Calculated properties

| Crystal | System | Theory | Remark | E_seg at the most stable site vs. the same site type in bulk MoSi2 (negative if bound) [eV] |
|---|---|---|---|---|
| Mn_Mo at the (112)[1-10] STGB in C11b MoSi2 | 1.22 solute atoms per nm² | RPBE | not checked against measurements | -0.22 |